Computed values

Rh2PbSnBa2Ge4 (Amm2); HSE06; atomic volume: 23 Å³ per atom
Gd2OS2 (P21/c), (010) surface, 10.4 Å film; HISS; calculated band gap E_g: 3.4 eV